Simulation summary

Ca₃NF₃ [Pm3̄m] by DFT (r2SCAN) -> mh* (harmonic average over directions) 0.686 m0
Rb2AsPS4 [P1] by rev-vdW-DF2 (remark: doubtful) -> mh* (harmonic average over directions) 1.968 m0
Ir₄Sb₃AsSe₄ [R3] by N12 -> mh* (harmonic average over directions) 0.385 m0, highest Gamma-point phonon wavenumber of the calculated cell 243.0 cm⁻¹, alloy formation enthalpy from the P213 parent compounds IrSbSe and IrAsSe 19.63 meV/atom
barium strontium rhenium oxide Ba₂SrRe₂O₈ [R3̄m] by hybrid DFT (HSE06) (remark: not the ground state) -> mh* (harmonic average over directions) 1.992 m0, highest spin moment of any atom 0.908 μB